compound, space group, functional, remark, conduction-band effective mass [mₑ]
orthorhombic HgMgS₃Zn, Pmm2, r²SCAN, -, 0.20
monoclinic lutetium niobate, P2₁/c, AM05, doubtful, 0.65
tetragonal Al₄Se₂SiSn, I4̄, LDA, doubtful, 0.34
tetragonal AlI₄LiNa₂, I4/mmm, WC, -, 0.19
ScKTe2, R3m, PBEsol, -, 0.76
monoclinic Ag₂CaCl₄, C2/m, r2SCAN+D3(BJ), -, 0.45
monoclinic AsAu₂O₈P, C2, r2SCAN+D3(BJ)-ATM, -, 2.84
orthorhombic Al₅As₂PSb₂, Imm2, r²SCAN, -, 0.35
tetragonal O₄PtTi, I4₁md, r²SCAN, -, 0.96
monoclinic Br₅ClGe₂Sr, Cm, AM05, doubtful, 0.71
Sr4BrCl7, Pm, r²SCAN, -, 0.41
rhombohedral CdLi₄N₂, R3̄m, r²SCAN, -, 0.61
Ti4Ni4In2BiSb, I-4, HISS, doubtful, 0.48
BeCd3Se2Te2, Pmm2, r²SCAN, -, 0.13
Zn4SSeTe2, R3m, rMS-RPBEl, -, 0.13
SrCaAl4O8, Pm, HSE06, doubtful, 0.47
monoclinic AlLi₂S₃SeY, Pm, r²SCAN, -, 0.45
monoclinic Cu₂In₂S₂Se₃Zn, Cm, r²SCAN, doubtful: the gap is so narrow that the bands may be inverted, 0.08
BaZnAsH, P3m1, r²SCAN, -, 0.19
rhombohedral F₂HTl, R3̄m, PBEsol, -, 0.59
trigonal Al₂Ba₂MoO₉Sr, P3̄m1, r²SCAN, -, 1.32
trigonal Se₆Sn₂Te, P3̄1m, r2SCAN+D3(BJ), -, 0.43
rhombohedral O₈Sr₃TaV, R3m, HSE06, doubtful, 4.24
monoclinic Al₂Li₂S₃Se, C2, PBEsol, -, 0.42